Computed values

According to PBEsol on HSE06 geometries, a vacancy of P in zinc-blende GaP (F-43m) (charge 0, spin 1/2, about Cs symmetry) (remark: this charge is never the stable one) has a sum of Ga atomic spin populations of 0.61 electrons and a sum of P atomic spin populations of 0.39 electrons.

According to r2SCAN-D4//ωB97X-D3(BJ), the gas-phase dissociative ionization e⁻ + SiMe3(OCH2CF3) → SiMe3⁺ + OCH2CF3 + 2 e⁻ (remark: not checked against measurements) has a thermodynamic threshold (T = 0 K) of 11.12 eV.

According to LAK on r2SCAN geometries, an O atom (bonded to 2 In and 2 Ga at 1.93 to 2.33 Å) in a-In–Ga–Zn–O with cation ratio In:Ga:Zn = 1:2:1 (quenched sample no. 3, free of defects) (remark: such values missed their lab check; a learned potential made the glass; the sign means little, as η is near 1) has a C_Q (e²qQ/h) of ¹⁷O of -1.92 MHz.

At the r2SCAN ΔSCF on r2SCAN+rVV10 geometries level, an S atom (bonded to H and C, and to Ru of the surface; donating an H bond to O) of intact adsorbed PhSH on Ru(0001), with a quarter layer of O in hcp hollows (2×2) (coverage 0.99 per nm²) (remark: its lab check passed, but had no case like this; at best metastable, as a reacted form is lower) shows a S 2p3/2 BE (vs. E_F, one-point calibration to experiment) of 163.54 eV.

According to r2SCAN+rVV10, MoOCl4 adsorbed on a full inhibitor layer of aniline (bound by aniline → C6H6N* + ½ H2; 4.5 per nm²), less one molecule per cell, on TiN(100) (clean surface) (supercell area of 1.78 nm²) (remark: not checked against measurements) has a ΔE_ads for the molecularly adsorbed state (negative = stable) of -4.21 eV.

At the HSE06 hybrid DFT level, substitutional Br on the S site in freestanding 1T-PtS₂ monolayer (remark: the spin is unsure; such sites, shapes and spins missed their lab check) shows a total spin moment, charge state -1 of 2 μ_B.

At the harmonic transition-state theory on r2SCAN+rVV10//rev-vdW-DF2 level, the reaction CHCNCH* → CHNC* + CH* on Ir(111) (remark: the same calculation in rev-vdW-DF2 missed its lab check on barriers) shows a lg(k_fwd/s⁻¹) at 200 °C of 0.8, a lg(k_fwd/s⁻¹) at 300 °C of 2.9, a lg(k_fwd/s⁻¹) at 400 °C of 4.5 and a log10 k_b (s⁻¹ per site, unit coverages) at 300 °C of 1.8.

According to RPBE ΔSCF on r2SCAN+rVV10 geometries, a surface Si atom (bonded to 3 Co and Si, and to F of the adsorbate; level with the adsorbate-free surface's top heavy atom) beside reacted MoF6 (split into F4Mo (on Co and Si) and 2 × F (on Si)) on clean Si-Co-Si trilayer-terminated CoSi₂(111) (adsorbed at a surface density of 0.91 × 10¹⁴ per cm²) (remark: its lab check passed, but had no case like this; other products may be lower) has a Si 2p3/2 BE (vs. E_F, one-point calibration to experiment) of 100.01 eV and a XPS chemical shift of Si 2p3/2 from the substrate component of 0.52 eV.

According to r2SCAN+rVV10, Si(100)-(2×1) with one Cl on each dimer atom and adsorbed CH₃F (associative (non-dissociative) adsorption at 0.85 nm⁻²) has a net Bader charge of the adsorbate of -0.01 e and a ΔE_vac on adsorption of -0.01 eV.

At the ωB97M-V/SMD//B3LYP-D4 level, the fourth transition state in the aqueous cleavage of the Si-Sn bond of SiF3-SnH3 (a cluster model of SiGeSn) by HF2⁻ (3 further explicit waters, etchant at 1 mol/L, associative path; at this point: H transfer) shows an IAO charge on the central Si atom of 2.10 e and a net atomic charge of the leaving Sn from IAO population analysis of 0.11 e.

At the DD-PBE0 on HSE06 geometries level, Sb at the Al position in corundum (aluminium oxide) (charge -3, spin 1/2, about C1 symmetry, nucleus: Sb with 3 O at 2.12 to 2.34 Å, part of the defect and with the most spin) (remark: this charge is never the stable one; the isotropic part lacks core polarization) shows an isotropic ¹²¹Sb hyperfine coupling constant of -437 MHz and an axial component (A∥ − A_iso)/2 of the antimony-121 hyperfine tensor of 464 MHz.

According to r2SCAN + Landauer transport, the Σ5 (310)[001] symmetric tilt grain boundary in bcc Nb (remark: this method missed its lab check) has an area-normalized resistance of 0.532 fΩ m², a mean electron reflection probability of 50.6 % and a specific Landauer conductance (per unit area) of 0.9507 ×10¹⁵ S/m².

According to PBE0-D3(BJ)//ωB97X-D3(BJ), the gas-phase dissociative electron attachment e⁻ + CuCp(C2H4) → Cu(C2H4)⁻ (as loosely held pieces) + Cp (remark: not checked against measurements) has a thermodynamic threshold (T = 0 K) of 2.76 eV.

At the scalar-relativistic CCSD(T) level, an isolated pair of neutral Ge and In atoms (lowest electronic state found, spin-unrestricted) (remark: unlike r2SCAN's) shows a N↑ − N↓ at 2 Å separation of 1.

According to HSE06 hybrid DFT, C at the Ga position in zincblende gallium(III) antimonide (F4̄3m) (remark: an unsure finite-size correction; a lower state may be missing; this method missed its lab check on levels) has a spectral width of the emission at T = 300 K (h⁺ capture, initial q = 0) of 0.18 eV.

At the r2SCAN meta-GGA level, Li at the Ga position in CuAu-I Ga₀.₅Al₀.₅As (chemically ordered alloy) shows an unpaired-spin count for q = -1 of 1, an unpaired-spin count for q = -2 of 0.0 and a Li local moment for q = -1 (PAW sphere) of 0.01 μ_B.